| crystal | space group | method | result |
|---|---|---|---|
| FeCsF$_{4}$ | #129 | r²SCAN+U | transport spin polarization for the optimal current direction 0.0 %; max. AM spin splitting 0.00 eV; mean altermagnetic band splitting 0.000 eV; energy gain of the most stable altermagnetic configuration over the lowest non-altermagnetic one -0.4 meV per magnetic atom |
| MnCuTlF$_{6}$ | #15 | r2SCAN meta-GGA | transport spin polarization for the optimal current direction 0.0 %; max. AM spin splitting 0.00 eV; mean altermagnetic band splitting 0.000 eV |
| MnDy$_{2}$SbO$_{7}$ | #74 | r²SCAN+U | transport spin polarization for the optimal current direction 0.0 %; max. AM spin splitting 0.00 eV; mean altermagnetic band splitting 0.000 eV; energy gain of the most stable altermagnetic configuration over the lowest non-altermagnetic one -21.2 meV per magnetic atom |
| TiInBr$_{3}$ | #12 | r²SCAN+U+rVV10 | transport spin polarization for the optimal current direction 0.0 %; max. AM spin splitting 0.00 eV; mean altermagnetic band splitting 0.000 eV |
| Ti$_{2}$MgO$_{4}$ | #88 | r²SCAN+U | transport spin polarization for the optimal current direction 0.0 %; max. AM spin splitting 0.00 eV; mean altermagnetic band splitting 0.000 eV; energy gain of the most stable altermagnetic configuration over the lowest non-altermagnetic one -2.3 meV per magnetic atom |
| Fe$_{2}$MnLi$_{3}$F$_{12}$ | #14 | r²SCAN+U | transport spin polarization for the optimal current direction 0.0 %; max. AM spin splitting 0.00 eV; mean altermagnetic band splitting 0.000 eV; energy gain of the most stable altermagnetic configuration over the lowest non-altermagnetic one -0.3 meV per magnetic atom |
| Mn$_{2}$O$_{3}$ | #15 | r²SCAN+U | transport spin polarization for the optimal current direction 0.0 %; max. AM spin splitting 0.00 eV; mean altermagnetic band splitting 0.000 eV; energy gain of the most stable altermagnetic configuration over the lowest non-altermagnetic one -37.5 meV per magnetic atom |
| TiMn$_{2}$O$_{6}$ | #136 | r²SCAN+U | transport spin polarization for the optimal current direction 0.0 %; max. AM spin splitting 0.00 eV; mean altermagnetic band splitting 0.000 eV; energy gain of the most stable altermagnetic configuration over the lowest non-altermagnetic one -3.2 meV per magnetic atom |